Task: estimate the RPBE result for a (111) thin film of NiCu2 (about 13 Å thick, with Pt for the outermost Cu).
Answer: work function 5.09 eV

Q: What does RPBE give for the (11-20) surface of LiIr (space group P-6m2) (5.3 Å film)?
A: The work function is 3.80 eV.

Q: What does LDA give for B27 TiSi(1 0 0) surface (9.8 Å film)?
A: The work function is 3.25 eV.

As measured, the (001) surface of Mo (Im-3m) has a work function of 4.4 eV (single crystal, (001) face).
Task: estimate the LDA result for body-centered cubic Mo(0 0 1) surface (4.7 Å film).
Answer: work function 4.33 eV

Task: estimate the GGA-PBEsol result for TaNbAsP(0 1 0) surface (space group Imm2) (8.5 Å film).
Answer: work function 4.68 eV

Task: estimate the r²SCAN result for ThCr2Si2-type BaRh2As2(1 0 1) surface (3.8 Å film).
Answer: work function 4.31 eV

Q: What does GGA-PBEsol give for Hf4N3(1 0 0) surface (space group I4/mmm) (6.7 Å film)?
A: The work function is 2.82 eV.

Task: estimate the LDA result for CoNiSi(0 0 1) surface (space group Pnma) (10.5 Å film).
Answer: work function 4.95 eV

In experiments on In (I4/mmm), the work function is 4.1 eV (approximate).
Q: What does GGA-PBE give for In(0 0 1) surface (space group Cmce) (5.1 Å film)?
A: The work function is 4.02 eV.

Task: estimate the GGA-PBEsol result for a (001) thin film of Sr2CuO4 (about 12 Å thick (on the ordered crystal's own axes)).
Answer: work function 3.83 eV

Task: estimate the GGA-PBEsol result for the (001) surface of TiGeSi (space group P2/c) (8.6 Å film).
Answer: work function 3.95 eV

Task: estimate the r²SCAN result for L1₁-ordered PtCu(11-20) surface (8.2 Å film).
Answer: work function 4.90 eV

In the lab, the (001) surface of Au (Fm-3m) shows a work function of 5.47 eV (fcc, single crystal, (001) face).
Q: What does rSCAN give for Au(0 0 1) surface (space group Fm-3m) (12.4 Å film)?
A: The work function is 5.15 eV.

Q: What does PBE+D3(BJ) give for an ultrathin sheet of SnGeSb4Se8 (space group Cm) (2 layers) (remark: doubtful)?
A: The work function is 5.46 eV.

Task: estimate the GGA-PBEsol result for the (001) surface of CoPtSi2 (space group P21) (14.4 Å film).
Answer: work function 5.04 eV

Q: What does GGA-PBEsol give for the (100) surface of Sc5InN6 (space group C2/m) (4.8 Å film)?
A: The work function is 3.53 eV.